amorphous In-Ga-Zn-O (In:Ga:Zn = 10:1:1), O atom (neighbours In at 2.16 Å (which has 6 O), In at 2.19 Å (5 O), In at 2.21 Å (5 O), In at 2.41 Å (6 O); 1.77 Å from the defect) at an O vacancy (charge +2; the missing O was bonded to 3 In; nearest metals In at 1.7 Å, In at 2.3 Å, In at 2.4 Å, In at 3.1 Å and In at 3.3 Å), broadening = 1 eV, energy calibrated to expt. ZnO peak | r2SCAN with half a core hole (remark: not checked against measurements; a learned potential made the glass; includes a lasting rearrangement of the glass) | O K-edge absorption cross section at the 1st of 3 peaks 1.31 Mb | O K-edge absorption cross section at the 2nd of 3 peaks 0.81 Mb | absolute height of the 3rd of 3 oxygen K-edge absorption peaks 0.80 Mb